Calculated properties

When Sn3Si7 [I-4m2] (-3% uniaxial strain along [110]) is calculated with r²SCAN, the ΔE vs. the undeformed cell is 6.315 meV/atom and the axial stress under uniaxial loading (tensile positive) is -2.679 GPa.
We ran PET-OMat-S (machine-learned potential) on Zr$_2$Co$_2$Ag [No. 71] (ε$_{biax}$ = +1.5% in the (001) plane) and found that its ΔE vs. the undeformed cell is 4.332 meV/atom and its mean in-plane stress (negative in compression) is 2.695 GPa.